| Formula | System | Method | Remark | Result |
|---|---|---|---|---|
| NiSb2/O-terminated diamond(111) contact | - | r2SCAN with HSE06 band edges | this method failed its lab check | electron Schottky barrier 4.26 eV; hole Schottky barrier 1.03 eV |
| Pt in place of Pd at the interface of Pd(001) on GaAs(001) | 1.56×10¹⁴ per cm² | r²SCAN | an idealized interface; this method failed its lab check on Si and Ge | Schottky barrier height for electrons 0.56 eV; valence-band Schottky barrier 0.40 eV |
| Fd-3m LiZn(100) on R-3m BaSiF6(10-10) | - | r2SCAN+rVV10 with HSE06 band edges | this method failed a lab check: a barrier's change between two metals on one substrate | electron Schottky barrier 2.45 eV; hole Schottky barrier 7.86 eV |
| Hf2Au/diamond(110) contact | - | r2SCAN with HSE06 band edges | this method failed its lab check | electron Schottky barrier 4.31 eV; hole Schottky barrier 0.98 eV |
| Lu3Si5/Si(111) contact, with Ga segregation | - | r2SCAN with HSE06 band edges | this method failed its lab check | electron Schottky barrier 0.65 eV; hole Schottky barrier 0.47 eV |
| TiN(001)/Ta2O5(111) interface | - | r2SCAN+rVV10 with HSE06 band edges | - | electron Schottky barrier 0.77 eV |
| CaSn3/Ge(001) contact | - | r2SCAN with HSE06 band edges | this method failed its lab check | electron Schottky barrier 0.36 eV; hole Schottky barrier 0.29 eV |
| PdCoO2(01-12) (R-3m) on top of HfO2(11-1) (P2_1/c) | - | r2SCAN+rVV10 with HSE06 band edges | this method failed a lab check: a barrier's change between two metals on one substrate | electron Schottky barrier 2.74 eV; hole Schottky barrier 2.92 eV |
| Nb4N5/AlGaN2(0001) contact | - | r2SCAN with HSE06 band edges | this method failed its lab check | electron Schottky barrier 1.68 eV; hole Schottky barrier 2.50 eV |
| Co2Si(001) (Pnma) on top of HfS2(0001) (P-3m1) | - | r2SCAN+rVV10 with HSE06 band edges | this method failed a lab check: a barrier's change between two metals on one substrate | electron Schottky barrier 0.24 eV; hole Schottky barrier 1.61 eV |
| ScPt3(110) (Pm-3m) on top of AlP(110) (F-43m) | - | r2SCAN+rVV10 with HSE06 band edges | this method failed a lab check: a barrier's change between two metals on one substrate | electron Schottky barrier 0.87 eV; hole Schottky barrier 1.40 eV |
| TaB2/Ga2AsSb(110) contact | - | r2SCAN with HSE06 band edges | this method failed a lab check: a barrier's change between two contacts on one III–V crystal; this method failed a lab check: a barrier's change between two nitrides or other such compounds on Si or Ge | electron Schottky barrier 0.03 eV; hole Schottky barrier 0.38 eV |
| VRh3/H-terminated diamond(110) contact | - | r2SCAN with HSE06 band edges | this method failed its lab check | electron Schottky barrier 4.85 eV; hole Schottky barrier 0.45 eV |
| ZrSi/Si(001) contact, with Be segregation | - | r2SCAN with HSE06 band edges | this method failed its lab check | electron Schottky barrier 0.41 eV; hole Schottky barrier 0.71 eV |
| TaB2(0001) (P6/mmm) on top of Ta2O5(100) (C2/c) | - | r2SCAN+rVV10 with HSE06 band edges | this method failed a lab check: a barrier's change between two metals on one substrate | electron Schottky barrier 0.73 eV; hole Schottky barrier 3.95 eV |
| P63/mmc PdTe(10-11) on P63mc CdSe(10-10) | - | r2SCAN+rVV10 with HSE06 band edges | this method failed a lab check: a barrier's change between two metals on one substrate | electron Schottky barrier 0.42 eV; hole Schottky barrier 1.03 eV |
| Pd2Si(11-21) (P-62m) on top of Ba3As2O8(0001) (R-3m) | - | r2SCAN+rVV10 with HSE06 band edges | this method failed a lab check: a barrier's change between two metals on one substrate | electron Schottky barrier 2.10 eV; hole Schottky barrier 4.17 eV |
| Ag(110) (Fm-3m) on top of BiFeO3(11-20) (R3c) | - | r2SCAN+rVV10 with HSE06 band edges | this method failed a lab check: a barrier's change between two metals on one substrate | electron Schottky barrier 0.99 eV; hole Schottky barrier 2.39 eV |
| Zr(0001) (P6_3/mmc) on top of RbPrSe2(0001) (R-3m) | - | r2SCAN+rVV10 with HSE06 band edges | this method failed a lab check: a barrier's change between two metals on one substrate; 4f levels left out | electron Schottky barrier 2.42 eV; hole Schottky barrier 0.09 eV |
| Rh(110) (Fm-3m) on top of ZrGeTe4(010) (Cmc2_1) | - | r2SCAN+rVV10 with HSE06 band edges | this method failed a lab check: a barrier's change between two metals on one substrate | electron Schottky barrier 0.23 eV; hole Schottky barrier 0.41 eV |
| RhGe/GaP(001) contact | - | r2SCAN with HSE06 band edges | this method failed a lab check: a barrier's change between two contacts on one III–V crystal; this method failed a lab check: a barrier's change between two nitrides or other such compounds on Si or Ge | electron Schottky barrier 1.35 eV; hole Schottky barrier 0.88 eV |
| LaOs2/4H-SiC(0001) contact | - | r2SCAN with HSE06 band edges | this method failed its lab check | electron Schottky barrier 0.81 eV; hole Schottky barrier 2.32 eV |
| YGe(111) (Cmcm) on top of InSe(0001) (P6_3/mmc) | - | r2SCAN+rVV10 with HSE06 band edges | this method failed a lab check: a barrier's change between two metals on one substrate | electron Schottky barrier -0.31 eV; hole Schottky barrier 1.43 eV |
| Gd/CdTe(001) contact | - | r2SCAN with HSE06 band edges | this method failed a lab check: a barrier's change between two contacts on one III–V crystal; this method failed a lab check: a barrier's change between two nitrides or other such compounds on Si or Ge; 4f levels left out | electron Schottky barrier -0.15 eV; hole Schottky barrier 1.39 eV |